Simulation summary

Q: What does hybrid DFT (HSE06) give for interstitial vanadium inside the layer in free-standing monolayer 2H-WSe2?
A: The highest thermodynamically stable charge state is 1 e and the lowest stable charge state is 0.00 e.

Task: estimate the scalar-relativistic r2SCAN result for an isolated neutral B–Ne atom pair (positive sign corresponds to δ+ on Ne, lowest electronic state obtained).
Answer: dipole at 0.05 Å internuclear separation 0.35 D, dipole at 0.07 Å internuclear separation -0.75 D, dipole at 0.1 Å internuclear separation -1.35 D, dipole at 0.125 Å internuclear separation -1.79 D, dipole at 0.15 Å internuclear separation -0.51 D and dipole at 0.2 Å internuclear separation -0.91 D